{"formula": "HfTi6SiC4", "sg": "P-6m2", "case": "Zr substituting for Ti (site 2 of 3), 1 in 24", "xc": "PET-OMAD-S (machine-learned potential)", "substitution energy [eV]": 0.31}